DFT results

Nb₂TmRb₃O₈ (space group P3̄m1, #164) by r2SCAN meta-GGA => DOS effective mass m_d* of the conduction band 1.8 m_0, conduction-band effective DOS at 300 K 6.1e+19 cm⁻³, gap to the next-higher conduction band 0.00 eV, hole eff. mass 3.8 m_0, valence band DOS mass 8.7 m_0, effective density of states in the valence band at 300 K 6.5e+20 cm⁻³
VSn₃Br₈ (space group R3̄m, #166) by r2SCAN+U+rVV10 => DOS effective mass m_d* of the conduction band 1.5 m_0, conduction-band effective DOS at 300 K 4.5e+19 cm⁻³, energy separation to the next conduction band of the same spin 0.25 eV, hole eff. mass 2.4 m_0, valence band DOS mass 3.1 m_0, effective density of states in the valence band at 300 K 1.4e+20 cm⁻³
LiKICl (space group P3m1, #156) by r2SCAN+rVV10 => DOS effective mass m_d* of the conduction band 0.40 m_0, conduction-band effective DOS at 300 K 6.3e+18 cm⁻³, gap to the next-higher conduction band 1.27 eV, hole eff. mass 1.9 m_0, valence band DOS mass 3.9 m_0, effective density of states in the valence band at 300 K 1.9e+20 cm⁻³
V₂H₃P₄O₁₆ (space group P1, #1) by r2SCAN+U => DOS effective mass m_d* of the conduction band 2.3 m_0, conduction-band effective DOS at 300 K 8.8e+19 cm⁻³, energy separation to the next conduction band of the same spin 0.06 eV, separation between the spin-up and spin-down conduction band minima 0.08 eV, hole eff. mass 12 m_0, valence band DOS mass 6.6 m_0
AlCo₂O₄ (space group Imma, #74) by r2SCAN+U => DOS effective mass m_d* of the conduction band 0.96 m_0, conduction-band effective DOS at 300 K 2.3e+19 cm⁻³, energy separation to the next conduction band of the same spin 0.30 eV, hole eff. mass 6.8 m_0, valence band DOS mass 8.0 m_0, effective density of states in the valence band at 300 K 5.7e+20 cm⁻³
AgBr₄Cl (space group P1̄, #2) by r2SCAN+rVV10 => DOS effective mass m_d* of the conduction band 4.3 m_0, conduction-band effective DOS at 300 K 2.2e+20 cm⁻³, gap to the next-higher conduction band 0.00 eV, hole eff. mass 2.1 m_0, valence band DOS mass 5.6 m_0, effective density of states in the valence band at 300 K 3.3e+20 cm⁻³
CrAgCs₂Cl₆ (space group P3̄m1, #164) by r2SCAN+U+rVV10 => DOS effective mass m_d* of the conduction band 7.9 m_0, conduction-band effective DOS at 300 K 5.6e+20 cm⁻³, energy separation to the next conduction band of the same spin 0.04 eV, hole eff. mass 14 m_0, valence band DOS mass 17 m_0, effective density of states in the valence band at 300 K 1.8e+21 cm⁻³
Ba₃O₅C (space group I4/mcm, #140) by r2SCAN meta-GGA => DOS effective mass m_d* of the conduction band 1.5 m_0, conduction-band effective DOS at 300 K 4.7e+19 cm⁻³, gap to the next-higher conduction band 0.00 eV, hole eff. mass 1.5 m_0, valence band DOS mass 5.6 m_0, effective density of states in the valence band at 300 K 3.3e+20 cm⁻³
K2Ge4O7 (space group P-3m1) by r2SCAN meta-GGA => DOS effective mass m_d* of the conduction band 1.2 m_0, conduction-band effective DOS at 300 K 3.5e+19 cm⁻³, gap to the next-higher conduction band 1.41 eV, hole eff. mass 2.6 m_0, valence band DOS mass 6.6 m_0, effective density of states in the valence band at 300 K 4.3e+20 cm⁻³
TiAmSbO₆ (space group P312, #149) by r2SCAN meta-GGA => DOS effective mass m_d* of the conduction band 4.4 m_0, conduction-band effective DOS at 300 K 2.3e+20 cm⁻³, energy separation to the next conduction band of the same spin 0.82 eV, separation between the spin-up and spin-down conduction band minima 0.80 eV, hole eff. mass 8.5 m_0, valence band DOS mass 5.0 m_0
Li6HfTi2N6 (space group P-3) by r2SCAN meta-GGA => DOS effective mass m_d* of the conduction band 3.7 m_0, conduction-band effective DOS at 300 K 1.8e+20 cm⁻³, gap to the next-higher conduction band 0.28 eV, hole eff. mass 0.72 m_0, valence band DOS mass 1.7 m_0, effective density of states in the valence band at 300 K 5.6e+19 cm⁻³
Sr₃Li₄As₂P₂ (space group Immm, #71) by r2SCAN meta-GGA => DOS effective mass m_d* of the conduction band 1.3 m_0, conduction-band effective DOS at 300 K 3.9e+19 cm⁻³, gap to the next-higher conduction band 1.11 eV, hole eff. mass 0.38 m_0, valence band DOS mass 0.49 m_0, effective density of states in the valence band at 300 K 8.7e+18 cm⁻³